| Crystal | Space group | System | Method | Share of the mode's kinetic energy (on the defect's F) | Share of the mode's kinetic energy (on an N 2.17 Å from the defect's F) | Share of the mode's kinetic energy (on a Ga 1.90 Å from the defect's F) | Angle of the motion from the c axis (for the defect's F) [degrees] |
|---|---|---|---|---|---|---|---|
| wurtzite GaN | P63mc | Sn on Ga's site next to interstitial F, charge +1, C1 symmetry, local vibrational mode: the 3rd highest of 3, mainly a stretch of Ga-F, in a phonon gap | r²SCAN | 0.45 | 0.34 | 0.06 | 73 |